First-principles data

r²SCAN gives a random solid solution of Mo₁.₂₅V₃.₇₅Si₃ [I4/mcm] a mixing energy of -14.7 meV/atom, a regular solution parameter Ω of -0.126 eV per shared site, a mass density of 6.22 g/cm^3 and an excess volume over the linear Vegard interpolation between end members of 0.2 %.
r2SCAN+U predicts that a random solid solution of Ni₀.₇₅Zn₀.₂₅WO₄ [P2/c] has a mixing energy of 0.5 meV/atom, a regular solution parameter Ω of 0.016 eV per shared site, a net spin magnetization of 0.00 μ_B/atom, a mass density of 7.91 g/cm^3 and an excess volume over the linear Vegard interpolation between end members of 0.0 %.
r²SCAN gives a random alloy of Gd2Ti0.5Sn1.5O7 [Fd-3m] a mixing energy of 4.2 meV/atom, a regular solution parameter Ω of 0.123 eV per shared site, a net spin magnetization of 0.00 μ_B/atom, a mass density of 7.41 g/cm^3 and an excess volume over the linear Vegard interpolation between end members of 0.0 %.
r²SCAN gives a random solid solution of Ti₃Si₀.₂₁₄Ge₀.₇₈₆C₂ [P6₃/mmc] a mixing energy of 0.6 meV/atom, a regular solution parameter Ω of 0.023 eV per shared site, a mass density of 5.23 g/cm^3 and an excess volume over the linear Vegard interpolation between end members of 0.0 %.